First-principles data

Mg₂Ge₂P₃As [C2] / HSE06 / calculated electronic band gap: 2.05 eV